DFT results

Cr₂O₉Sr₃Ti [#156], neutral oxygen monovacancy (V(O)) (next to 2 Cr), 45-atom cell, from the pure elements by r²SCAN (remark: doubtful: it includes the strain energy of another functional's geometry) -> formation energy E_f 2.2 eV
Br₅K₂Li₃ [#12], neutral bromine monovacancy (V(Br)) (site 3 of 3), 30-atom cell, from the pure elements by HSE06 (remark: doubtful: it includes the strain energy of another functional's geometry) -> formation energy E_f 4.4 eV
Mo₂TaW [#123], neutral antisite tantalum on the tungsten sublattice (Ta(W)), 32-atom cell, from the pure elements by PBEsol -> formation energy E_f -0.3 eV
InSb₃SeTe₅ [#160], neutral antisite selenium on the tellurium sublattice (Se(Te)) (site 4 of 5), 40-atom cell, from the pure elements by rev-vdW-DF2 (remark: doubtful: it includes the strain energy of another functional's geometry) -> formation energy E_f -0.2 eV
Sc4IrAl3 [Pmmm], neutral Ir-on-Sc antisite (next to 4 Al, 4 Ir and 6 Sc), 32-atom cell, from the pure elements by r²SCAN -> formation energy E_f 0.8 eV
RuV₇ [#229], neutral ruthenium monovacancy (v(Ru)), 32-atom cell, Ru-rich by PET-MAD-S 1.6 (machine-learned potential) -> formation energy E_f 4.5 eV
F₂K₃NaO₆P₂ [#164], neutral fluorine interstitial (Fᵢ), 42-atom cell, from the pure elements by BEEF-vdW (remark: doubtful: it includes the strain energy of another functional's geometry) -> formation energy E_f -0.2 eV
N₈TaY₃Zr₃ [#166], neutral antisite yttrium on the zirconium sublattice (Y(Zr)), 30-atom cell, from the pure elements by r²SCAN -> formation energy E_f 0.4 eV
Co₂GaHf [#194], neutral cobalt monovacancy (V(Co)), 32-atom cell, from the pure elements by r²SCAN (remark: doubtful: the cells may be in different spin or electronic states, so their differences needn't come from the stated change) -> formation energy E_f -0.7 eV
TaW₇ [#115], neutral tungsten monovacancy (V(W)) (site 1 of 3), 32-atom cell, W-rich by PBEsol -> formation energy E_f 4.3 eV
Mo₃S₂Se₆W [#6], neutral antisite selenium on the sulfur sublattice (Se(S)) (next to 2 Mo and 1 W), 24-atom cell, from the pure elements by SCAN+rVV10 (remark: doubtful: it includes the strain energy of another functional's geometry) -> formation energy E_f 0.5 eV
ZrSb [Cmcm], neutral Sb vacancy (9-fold site), 36-atom cell, Sb-rich by r²SCAN -> formation energy E_f 2.9 eV